Simulation summary

HISS gives an O vacancy near the interface of HfSiO4 on Si(001) (2.9 Å into the amorphous HfSiO4 from interface 2, the lower (001) face of Si against HfSiO4, at a site bonded to 3 Hf) (remark: one site in one model; a metastable level in HSE06; includes a wider rearrangement of the stack; the carrier is trapped on other atoms nearby; not converged with the cell's size; a lower structure may be missing; the same calculation in HSE06 missed its lab check) a (+2/+1) charge transition level above the Si VBM of 1.27 eV.

HISS predicts that the hydrogen–oxygen-vacancy complex in the vicinity of the Si(001)–HfO2 interface (located 6.5 Å into the amorphous HfO2 film from interface 1, the upper (001) silicon surface) (remark: one site in one model; the passivant doesn't stay bonded at the defect; an unsure charge correction; its depth differs with its charge; the same calculation in HSE06 missed its lab check) has a (+3/+1) charge transition level above the Si VBM of 0.06 eV.

HISS gives an O vacancy with added F near the interface of SiO2 on Si(001) (model 3) (0.3 Å into the Si from interface 1) (remark: one site in one model; a metastable level in HSE06; the same calculation in HSE06 missed its lab check) a (+1/0) charge transition level above the Si VBM of 1.23 eV and a (0/-1) charge transition level above the Si VBM of 1.31 eV.

HISS gives an N vacancy with 2 H atoms added near the interface between Si3N4 and Si(001) (2.1 Å from interface 1 on the amorphous Si3N4 side) (remark: one site in one model; one charge is only metastable; the passivant doesn't stay bonded at the defect; the same calculation in HSE06 missed its lab check) a (+2/+1) charge transition level above the Si VBM of -0.81 eV.